DFT results

Task: estimate the r2SCAN+rVV10 result for C11H10ClCuN3O2 (P-1).
Answer: bulk modulus 16 GPa

Task: estimate the r²SCAN result for Nb4V2Si5 (Ibam).
Answer: states at the Fermi level per eV per atom of its element (Nb 4d) 0.82, states at the Fermi level per eV per atom of its element (V 3d) 1.03 and states at the Fermi level per eV per atom of its element (Si 3p) 0.098

Task: estimate the HSE result for ordered FeSb0.5As1.5 (Pm).
Answer: calculated band gap 0.00 eV

Task: estimate the HSE result for Ce5ThN6 (C2/m).
Answer: calculated band gap 0.00 eV

Q: What does r²SCAN give for BaMg11Pd (C2/m)?
A: The elastic constant (C46) is 1.9 GPa.

Task: estimate the r²SCAN result for TiNb2Ge2 (P4/mbm).
Answer: volume 16.4 Å³ per atom

Task: estimate the r²SCAN result for Y2RhAuGa4 (Amm2).
Answer: states at the Fermi level 0.37 per eV per atom

Q: What does r2SCAN + spin-orbit coupling give for AgAl5Te8 (F-43m)?
A: The r2SCAN gap with the coupling is 0.34 eV.